Simulation summary

ωB97M-V/SMD//B3LYP-D4 with 12 explicit outer waters predicts that the monocation [Zn(C$_{7}$H$_{5}$O$_{2}$)(H$_{2}$O)$_{5}$]⁺ in water solution (octahedral, singlet, ligand bound by 1 carboxyl O; ligand, in any protonation state: benzoate) has a combined IAO charge of all outer-sphere H2O molecules of 0.38 e.
one-shot HSE06 on r²SCAN+rVV10 orbitals and geometries gives an isolated slab of 8 cation layers cleaved from bulk α-Al$_{2}$O$_{3}$ (corundum, R$\bar{3}$c) along the (0001) plane (top and bottom surfaces each with 1 H$_{2}$O added per 20 Å², Miller indices of the 4.8 × 4.8 × 13.0 Å cell) (remark: the same calculation in r2SCAN+rVV10 missed its lab check) an E$_{surf}$ (mean of both faces, relative to the crystal and free H2O at 0 K) of 0.51 J/m² and a ΔE$_{ads}$ per H$_{2}$O vs. the bare slab (exothermic if negative) of -1.507 eV.